{"formula": "CrTb6SbTe", "sg": "#174", "xc": "r2SCAN meta-GGA", "remark": "4f moments left out", "max. atomic moment [μB]": 3.51, "magnetization [T]": 0.05, "abs((N_↑ − N_↓)/(N_↑ + N_↓)) at EF [%]": 1, "min(E_non-FM) − EFM [meV per magnetic atom]": 101}